Calculated properties

N12-SX predicts that LuCuSSe (space group C2/m, no. 12) has a theoretical band gap of 1.85 eV.